| Compound | Case | Functional | Remark | Result |
|---|---|---|---|---|
| F_O in low-density a-InGaZnO<sub>4</sub> (5.24 g/cm³) | charge state +1, F⁻ ion bound to In (2.13 Å) and In (2.17 Å) | DFT-r2SCAN | a learned potential made the glass | highest local vibrational mode frequency of the defect (harmonic, frozen host) 409 cm⁻¹; q<sub>Bader</sub> of that F -0.81 e |
| a-SiO<sub>2</sub> with an OH site density of 4.1 sites/nm² | reaction O-[C5H13O2Si]* + HfI4 → O-HfI3* + [C5H13O2Si]I at a full inhibitor layer of trimethoxy(propyl)silane (bound by Si(nPr)(OMe)3 + H* → SiC5H13O2* + CH4O; 2.8 per nm²), less one molecule per cell,, 1.45 nm² surface unit cell, gas-phase pressure of 10 Pa | transition-state theory on HSE06-D3(BJ)//r²SCAN+rVV10 | not checked against measurements; one patch of a glass that a learned potential made; the slab has a lower form; with estimated vibrations | log10 of the site-normalized net reaction rate in s⁻¹ at 150 °C, with competing channels neglected -13.3; log10 of the site-normalized net reaction rate in s⁻¹ at 250 °C, with competing channels neglected -8.3; log10 of the site-normalized net reaction rate in s⁻¹ at 350 °C, with competing channels neglected -6.1 |